Simulation summary

r2SCAN+rVV10 predicts that monoclinic S4TaZr (C2/m) has a CIELAB lightness L* of 67, a colour parameter a* of -5, a b* of 3 and a C*_ab of 6.